Calculated properties

hcp Al [P6<sub>3</sub>/mmc], neutral interstitial aluminum, 48-atom cell, μ<sub>i</sub> = μ<sub>i</sub>(pure element)
functional: PBE
remark: doubtful: it includes the strain energy of another functional's geometry
defect formation energy: 2.7 eV

Ti<sub>4</sub>InC<sub>2</sub>Sb [P-6m2], neutral vacancy on the titanium sublattice (site 2 of 2), 32-atom cell, μ<sub>i</sub> = μ<sub>i</sub>(pure element)
functional: SevenNet-0 (machine-learned potential)
defect formation energy: 3.7 eV